Formula  System  Method  Remark  Result
a-Al2O3 with a surface OH coverage of 7.2 per nm²  reaction C6H13S* + H2 → HexSH + H* at a full inhibitor layer of hexanethiol (bound by HexSH + OH* → C6H13S* + H2O; 4.5 per nm²), at a gas pressure of 10 Pa, in a 1.11 nm² simulation cell  transition-state theory on ωB97M-V//r2SCAN+rVV10  r2SCAN+rVV10 missed its lab check on layers' densities and losses; an upper limit; one patch of a glass that a learned potential made; the slab has a lower form  common logarithm of the net per-site reaction rate in s⁻¹ at 150 °C, competition from other reactions ignored -19.9; common logarithm of the net per-site reaction rate in s⁻¹ at 250 °C, competition from other reactions ignored -15.5; common logarithm of the net per-site reaction rate in s⁻¹ at 350 °C, competition from other reactions ignored -12.6; common logarithm of the net per-site reaction rate in s⁻¹ at 450 °C, competition from other reactions ignored -10.5
clean tungsten (110) surface  reaction Hf(NMe2)4 → C8H23HfN4* + H* (by C-H scission; Hf(NMe2)4 = tetrakis(dimethylamido)hafnium) at a full inhibitor layer of butanal (bound by butanal → C4H7O* + ½ H2; 4.0 per nm²), less one molecule per cell,, cell footprint 1.48 nm²  rev-vdW-DF2//r2SCAN+rVV10  not checked against measurements  transition-state energy referenced to the reactants at infinite separation -0.20 eV; transition-state energy relative to the adsorbed state 0.74 eV; increase in TS energy caused by the inhibitor, relative to the uninhibited surface, each at its best site 2.84 eV; reaction energy with the products still adsorbed, referenced to the separated reactants -1.01 eV